DFT results

[r2SCAN+rVV10] mixed H/F-terminated Ge(111), made from the one-H-per-top-Ge-atom surface by replacing 4.8 H per nm² with F, surface unit cell of 1.25 nm² (remark: this method missed its lab check on level shifts): E_vac(modified) − E_vac(unmodified), each relative to the potential deep in the slab = 1.86 eV